Crystal; Symmetry; Functional; Result; expt.
NbVO5; P4/n; r²SCAN; "density 4.03 g/cm³; energy above competing phases 7 meV/atom; cohesive energy 6.33 eV/atom"; -
LiTa12O12; Im-3m; r²SCAN; "density 13.03 g/cm³; energy above competing phases 104 meV/atom; cohesive energy 7.32 eV/atom; states at Fermi level 0.29 per eV per atom"; -
CuBO2; I-4; r²SCAN; "density 3.57 g/cm³; energy above competing phases 299 meV/atom; cohesive energy 5.47 eV/atom"; -
Y3O3TeCl; R3m; r²SCAN; "density 5.11 g/cm³; energy above competing phases 57 meV/atom; cohesive energy 6.32 eV/atom"; -
SrFe2OS2; Pmmn; r²SCAN; "density 4.13 g/cm³; energy above competing phases -7 meV/atom; cohesive energy 4.79 eV/atom"; -
LiSr3OsO6; R-3c; r²SCAN; "density 6.14 g/cm³; energy above competing phases -75 meV/atom; cohesive energy 5.40 eV/atom"; -
Mg2SiO4; Cmc21; r²SCAN; "density 3.85 g/cm³; energy above competing phases 208 meV/atom; cohesive energy 5.65 eV/atom"; Mg2SiO4 (forsterite, Pnma): density = 3.22 g/cm³ (theoretical density)
MgV8O20; Pm; r2SCAN+rVV10; "density 3.53 g/cm³; energy above competing phases 45 meV/atom; cohesive energy 5.95 eV/atom; states at Fermi level 0.24 per eV per atom"; -
Ba6Tc5O18; R-3m; PBEsol; "density 7.02 g/cm³; energy above competing phases -1 meV/atom; states at Fermi level 0.37 per eV per atom"; -
YbSiBr6; P-3; r2SCAN+rVV10; "density 3.94 g/cm³; energy above competing phases 52 meV/atom; cohesive energy 3.35 eV/atom"; -
NiTh5N4; R3m; r²SCAN; "density 11.47 g/cm³; energy above competing phases 124 meV/atom; cohesive energy 6.69 eV/atom; states at Fermi level 0.56 per eV per atom"; -
CoGa2TiO6; Ibca; r2SCAN+U; density 5.53 g/cm³; -
Sr3NiO5; P4/mmm; r2SCAN+U; "density 5.30 g/cm³; energy above competing phases 61 meV/atom; states at Fermi level 0.22 per eV per atom"; -
Fe2GeO5; I41/amd; r²SCAN; "density 4.57 g/cm³; energy above competing phases 110 meV/atom; cohesive energy 5.05 eV/atom"; -
TiGeMoS4; P-1; r2SCAN+rVV10; "density 4.34 g/cm³; energy above competing phases 87 meV/atom; cohesive energy 4.89 eV/atom"; -
ZrGe; Cmcm; r²SCAN; "density 7.25 g/cm³; energy above competing phases 12 meV/atom; cohesive energy 5.65 eV/atom; states at Fermi level 0.29 per eV per atom"; -